According to HSE06, a Re substitutional on W (ReW) in UWC2 [Pnma, No. 62] (25% Re-doped) has an average DOS within approximately ±0.4 eV of the Fermi level of 0.536 states/eV per atom.
At the PBEsol level, Pd4Te (110) [P-421c, No. 114] (15.2 Å thick layer) shows a work function Φ of 4.62 eV.
At the HSE06 level, an Au substitutional on Mg (AuMg) in MgC2 [P42/mnm, No. 136] (25% Au-doped) shows a calculated widest band gap in the vicinity of the Fermi level of 1.734 eV and a calculated electronic gap between occupied and empty levels of 0.000 eV.
At the PBEsol level, Sr2NiCuP2 (11-20) [P-6m2, No. 187] (7.9 Å thick layer) shows an average DOS within approximately ±0.2 eV of the Fermi level of 0.626 states/eV per atom.
At the r2SCAN+SOC level, Zr4RuRh (101) [P4/mmm, No. 123] (12.5 Å thick layer) (remark: doubtful: it includes the strain energy of another functional's geometry) shows a γ_surf of 2.04 J m-2.
According to PBEsol, Co6HfSi4 [P-6m2, No. 187] has a reflectance at 589 nm of 49.98 %, a refractive index at a wavelength of 589 nm of 2.772, an extinction coefficient κ (λ = 589 nm) of 2.817, a refractive index at a wavelength of 193 nm of 2.217 and an extinction coefficient κ (λ = 193 nm) of 2.218.
According to HSE06, a neutral Al vacancy (next to 1 P and 3 Sb) in InAl3P3Sb [R3m] (32-atom cell) has a calculated widest band gap in the vicinity of the Fermi level of 0.428 eV and a calculated electronic gap between occupied and empty levels of 0.000 eV.
At the HSE06+D3(BJ) level, NbO2I [Pnma, No. 62] (remark: doubtful: it includes the strain energy of another functional's geometry) shows an E_form of -2.21 eV per atom.
According to optB88-vdW, Nb3B2 [P4/mbm, No. 127] has an average DOS within approximately ±0.4 eV of the Fermi level of 0.313 states/eV per atom.
According to PBEsol, ZnCu2Al2Te6 [P1, No. 1] has an average DOS within approximately ±0.4 eV of the Fermi level of 0.429 states/eV per atom and a mixing energy relative to Zn3Al2Te6 and Cu3Al2Te6 in the R3 structure of 10.8 meV/atom.
According to HSE06, Cu2FeSnS4 (100) [I-42m, No. 121] (10.8 Å thick layer) (remark: not the ground state; doubtful) has a calculated energy gap of 0.39 eV. In the lab, bulk Cu2FeSnS4 (I-42m) shows a band gap of 1.52 eV (powder, flower-like particles, microwave synthesis).
According to HSE06, Zn substituting for In in InCuFe2Se4 [I-42m] (1 in 4) (remark: doubtful: the run may have ended in a false, metastable or unconverged electronic or spin state) has a calculated widest band gap in the vicinity of the Fermi level of 1.651 eV and a calculated electronic gap between occupied and empty levels of 0.000 eV.
At the r2SCAN level, an Ag substitutional on vanadium (Ag_V) (site 3 of 3) in V5S8 [C2/m, No. 12] (1/10 substitution) shows a substitution energy E_sub of 3.29 eV.
At the HSE06 level, C substituting for N (site 2 of 2) in Sc5ZrN6 [C2/m] (1 in 18) shows an average DOS within approximately ±0.4 eV of the Fermi level of 0.083 states/eV per atom.
At the PBEsol+DMFT level, La6RuNi4Al3Sn [P-6m2] shows a maximum long-time d-shell magnetic moment in the paramagnetic phase of 0.077 Bohr magnetons and a largest unscreened (instantaneous) d-shell local moment of 1.508 Bohr magnetons.
According to r2SCAN, MgCd3Cu6Ga2 [P3m1, No. 156] has a density of 8.296 g/cm3, a ⟨dNN⟩ of 2.597 angstrom, an a of 5.096 angstrom, a cell length c of 7.852 angstrom, a mean Mg–neighbor distance (16 nearest neighbors) of 2.957 angstrom and a mean Cd–neighbor distance (16 nearest neighbors) of 2.963 angstrom.